Computed values

A neutral H interstitial in TaMoCo5Al (Amm2) (32-atom cell) was studied in PBEsol (remark: doubtful: the cells may be in different spin or electronic states, so their differences needn't come from the stated change), where its N(E) within ~0.4 eV of E<sub>F</sub> equals 0.834 states/eV per atom.